Calculated properties

With AM05, we obtain for CuNb [Cmcm] a volume of 14 Å³ per atom.
With PBE, we obtain for Zn$_{3}$SiO$_{5}$ [P4/nmm] (+1% (001) biaxial strain, out-of-plane dimension fixed) (remark: doubtful) a hole mass (harmonic mean over directions) of 1.498 m_e.